Computed values

With rev-vdW-DF2, we obtain for HCl* on CoSi2(111) (Si-terminated) with 9.9 Cl per nm² pre-adsorbed (1.12 nm² cell) (remark: the surface itself rearranges; the layer rearranges into a lower form than its reference; the layer has a lower arrangement that the search missed; may include a further rebuilding of the surface) a Cl–H bond length in the adsorbate of 1.30 angstrom. With GGA-PBEsol, we obtain for the band of the bend of CH bonded to two C and Ru (mixed with the C-C stretch of CH bonded to two C and Ru; the highest in wavenumber of 6 such; 2 modes per cell) at the reacting site after the step RuCp2 → Ru(C5H5)* + C5H5* on pristine Mo(110) (1.1 nm² cell) (remark: such values missed their lab check in r2SCAN+rVV10; the product may have lower forms) an intensity-weighted centroid of the harmonic frequencies of 1404 cm⁻¹. With r2SCAN ΔSCF on r2SCAN+rVV10 geometries, we obtain for a Cl atom (in Cl2Zr; bonded to Zr) of reacted ZrCl4 (split into Cl2Zr (on N and Si) and 2 × Cl (on Si)) on bare β-Si3N4(10-10) (coverage 0.76 per nm²) (remark: its lab check passed, but had no case like this; other products may be lower) a Cl 2p3/2 BE (vs. E_vac of the adsorbate-free surface, one-point calibration to experiment) of 205.01 eV. Calculations on the complex formed by Na incorporated on the Mg sublattice and N incorporated on the O sublattice in rock-salt MgO (in its lowest form at each charge) with DD-r2SCAN (remark: the supercell may bias an open shell's anisotropy; not checked against measurements) yield a lowest of the three principal elastic dipole components, charge +3, Fermi level pinned to the VBM (positive = lattice dilation) of 19.6 eV, an intermediate principal component of the defect elastic dipole in charge state +3, Fermi energy at the valence-band maximum, positive for a defect that expands the host of 25.7 eV and a highest elastic dipole principal value for the defect with charge +3, Fermi level at the top of the valence band (expansion positive) of 36.4 eV.